amorphous Ga-Zn mixed oxide with a molar Ga-to-Zn ratio of 2:1, O atom (bonded to 2 Ga and 1 Zn; 3.20 Å from the defect) at interstitial H (charge -1; as a hydroxyl; nearest metals Zn at 2.3 Å, Ga at 2.5 Å, Ga at 3.1 Å, Zn at 3.4 Å and Ga at 3.4 Å) by r2SCAN meta-GGA (remark: not checked against measurements; a learned potential made the glass; metals trap two of the electrons; without the cell's charged background, about 0.2 eV higher per unit of positive charge; with the core hole its sign may differ) → initial-state contribution to the O 1s binding energy shift from the average over O atoms in the defect-free film -0.37 eV, initial-state O 1s core-level binding energy shift relative to the same atom in the defect-free structure -0.34 eV
monoclinic O2Zr (P2_1/c, no. 14), Ti–F defect pair (Ti(Zr)–F(O)), charge -1, spin 1, on the O site with 3 Zr at a mean 2.09 Å, about C1 symmetry, nucleus: Ti with 6 O at 2.14 to 2.29 Å and 1 F at 2.20 Å, part of the defect and with the most spin by HSE06 hybrid DFT (remark: transition-metal guests' couplings missed their lab check; much of the isotropic part may be the PAW potential's error; the orbital term is left out, and may be large) → ⁴⁷Ti principal hyperfine coupling constant (smallest in magnitude) 35.6 MHz, intermediate-magnitude principal value of the ⁴⁷Ti hyperfine tensor 41.7 MHz, principal titanium-47 hyperfine parameter of greatest magnitude 44.6 MHz, core spin-polarisation contribution to the ⁴⁷Ti Fermi contact term 49.5 MHz